First-principles data

formula & space group & method & result \\
\hline
PuSn2 & I4_1/amd & r²SCAN & shear modulus 29 GPa; Young's modulus 75 GPa \\
Ba2HoCu2CoO7 & Pmmm & r2SCAN+U & volume 13 Å³/atom \\